First-principles data

HfPd2 (Fddd, no. 70) / HSE06 (remark: doubtful: it includes the strain energy of another functional's geometry) / E_f: -0.99 eV atom⁻¹
ordered Cd0.75Hg0.25S0.5Se0.5 (Pmm2, no. 25) / r2SCAN+D4 / E_f: -0.66 eV atom⁻¹
In6BAs7 (R3m, no. 160) / r2SCAN+D3(BJ)-ATM / E_f: -0.17 eV atom⁻¹
LiAgGa2Te4 (I-4, no. 82) / r2SCAN+SOC / E_f: -0.54 eV atom⁻¹
Ta4AuIn3 (P4/mmm, no. 123) / HSE06 / E_f: 0.09 eV atom⁻¹
K2MgZn2Se4 (C2/m, no. 12) / AM05 (remark: doubtful: it includes the strain energy of another functional's geometry) / E_f: -0.98 eV atom⁻¹
InGa3Al2Sb6 (Pmm2, no. 25) / r2SCAN+D4+SOC (remark: doubtful: it includes the strain energy of another functional's geometry) / E_f: -0.21 eV atom⁻¹
Pd2AgSn (Fm-3m, no. 225) / LDA / E_f: -0.40 eV atom⁻¹
HfNbN2 (Pmma, no. 51) / MS-B86bl / E_f: -1.30 eV atom⁻¹
ZnIn2TiO6 (R3, no. 146) / r2SCAN+D3(BJ) / E_f: -2.24 eV atom⁻¹
LiTlI2 (Cmcm) / r2SCAN / E_f: -1.17 eV atom⁻¹
YGa2Si2 (P-3m1, no. 164) / HSE06 / E_f: -0.34 eV atom⁻¹